First-principles data

1. YHfInAl (space group P4mm): r2SCAN meta-GGA calculated bandgap energy 0.00 eV
2. Ru₂MoCr₃ (space group R-3m, no. 166): WC calculated bandgap energy 0.00 eV
3. Al₅PAs₂Sb₂ (space group Imm2, no. 44): r2SCANh calculated bandgap energy 1.78 eV
4. AgCuGa2 (space group I4/mmm): HSE06 hybrid DFT calculated bandgap energy 0.00 eV
5. PtPd₂Te₃Se₃ (space group R3, no. 146): HSE06 hybrid DFT calculated bandgap energy 0.00 eV
6. Hg2Zn2SeTe3 (space group P-4m2): BEEF-vdW calculated bandgap energy 0.00 eV
7. MgHg2Se3 (space group Cmc21): evGW@r2SCAN calculated bandgap energy 1.11 eV
8. InAl3P2Sb2 (space group Cmm2): HSE06 hybrid DFT calculated bandgap energy 1.12 eV
9. Cu₂RhTi (space group I4/mmm, no. 139): r2SCAN meta-GGA calculated bandgap energy 0.00 eV
10. CsK2InCl6 (space group R3), +2% biaxial strain in the (0001) plane: LAK calculated bandgap energy 4.54 eV
11. antifluorite K₂Te, uniaxial [001] strain of +4.5%: HSE06 hybrid DFT calculated bandgap energy 2.80 eV
12. IrO2 (space group P42/mnm), -1% uniaxial strain along [100]: DFT (PBEsol) calculated bandgap energy 0.00 eV [measured: unstrained IrO2 (rutile, P42/mnm): band gap 0 eV (metallic, no gap)]